First-principles data

substitutional Hf at a site 4.6 Å below the Ru(101̄0) surface; RPBE on rescaled rev-vdW-DF2 geometries (remark: the same calculation in rev-vdW-DF2 missed its lab check on pure metals); Hf-for-Ru substitution energy vs. solid hafnium and ruthenium -0.67 eV